DFT results

HSE06-D3(BJ)//r2SCAN+rVV10 predicts that the etch step (*O)3Si(OH) + H2O(g) → (*O)2Si(OH)2 + *OH (H2O breaking the Si-O back bond) on SiO₂(101) (α-cristobalite) with a surface hydroxyl density of 4.9 nm⁻² in the form of single silanols (periodic surface cell, 1.63 nm² in area) (remark: not checked against measurements) has a binding energy of the reactant on the surface before reaction (negative if bound) of -0.71 eV, an energy of the product relative to the separated reactants of 0.38 eV and a lowest reaction energy found among the sites, separated reactants to product of -0.05 eV.